With GGA-PBEsol, we obtain for Mg6SnPbNF in F-43m a bulk elastic modulus of 61 GPa. With GGA-PBEsol, we obtain for Co₂PdNi₃As₃ in #38 a bulk elastic modulus of 197 GPa. With SevenNet-l3i5 (machine-learned potential), we obtain for Cs₂RbNa₃As₂ in #166 a bulk elastic modulus of 12 GPa. With PET-OMat-S (machine-learned potential), we obtain for Ti₃Pt₃Sn₂Si in #156 a bulk elastic modulus of 144 GPa. Calculations on MgCd₃Se₂S₂ in #35 with MACE-MPA-0 (machine-learned potential) yield a bulk elastic modulus of 46 GPa. Calculations on Pb₃Sn₂SeTe₄ in #166 with GGA-PBEsol yield a bulk elastic modulus of 47 GPa. With GGA-PBEsol, we obtain for Sn₄ZnTe₅ in #79 a bulk elastic modulus of 44 GPa. Calculations on SrPtGe2 in R-3m with GGA-PBEsol yield a bulk elastic modulus of 75 GPa. With LDA, we obtain for SrAgO₂ in #123 a bulk elastic modulus of 120 GPa. Calculations on KGaGeBrCl5 in P1 with GGA-PBEsol yield a bulk elastic modulus of 15 GPa. With PET-MAD-S 1.6 (machine-learned potential), we obtain for CsClI₆ in #166 a bulk elastic modulus of 9 GPa. With GGA-PBEsol, we obtain for VPd in P4/mmm a bulk elastic modulus of 223 GPa. Calculations on Ga2AsP in Cm with GGA-PBEsol yield a bulk elastic modulus of 77 GPa. Calculations on Mg₃Cd₂ZnS₆ in #156 with GGA-PBEsol yield a bulk elastic modulus of 61 GPa. Calculations on CoCrN₂ in #186 with PET-OMat-S (machine-learned potential) yield a bulk elastic modulus of 282 GPa. Calculations on CaSrSeTe in #160 with PET-MAD-S 1.6 (machine-learned potential) yield a bulk elastic modulus of 42 GPa. With GGA-PBEsol, we obtain for PtPd2Mg in P4/mmm a bulk elastic modulus of 171 GPa. With PET-OMat-S (machine-learned potential), we obtain for Zr₃Co₆AlIn₂ in #71 a bulk elastic modulus of 143 GPa. Calculations on TaW₂Ge₆ in #21 with PET-OMat-S (machine-learned potential) yield a bulk elastic modulus of 159 GPa. With HSE, we obtain for WAlN₂ in #156 a bulk elastic modulus of 268 GPa. With GGA-PBEsol, we obtain for Y3Zn2Al in P4/mmm a bulk elastic modulus of 68 GPa. Calculations on Al₂SSe₂ in #12 with PET-OMAD-S+D3(BJ) (machine-learned potential) yield a bulk elastic modulus of 36 GPa. Calculations on TaCuZn₂ in #123 with PET-OMAD-S (machine-learned potential) yield a bulk elastic modulus of 143 GPa. Calculations on Na₂BiInTe₄ in #10 with SevenNet-0 (machine-learned potential) yield a bulk elastic modulus of 26 GPa. Calculations on Zr2TiS3H3Br3 in Cm with PET-OMat-S+D3(BJ) (machine-learned potential) yield a bulk elastic modulus of 50 GPa. With MACE-MPA-0 (machine-learned potential), we obtain for Cu₇Ag in #225 a bulk elastic modulus of 124 GPa. Calculations on Ru₃Ir₂Ag in #156 with GGA-PBEsol yield a bulk elastic modulus of 293 GPa. Calculations on CsRbThSnS₄ in #10 with MACE-MPA-0 (machine-learned potential) yield a bulk elastic modulus of 34 GPa. With GGA-PBEsol, we obtain for Cs₂HgSiSe₄ in #82 a bulk elastic modulus of 23 GPa. With GGA-PBEsol, we obtain for Ag₅Si in #189 a bulk elastic modulus of 120 GPa. Calculations on LuAl in #221 with HSE yield a bulk elastic modulus of 67 GPa. Calculations on CaPd2P4 in I4/mmm with HSE yield a bulk elastic modulus of 102 GPa.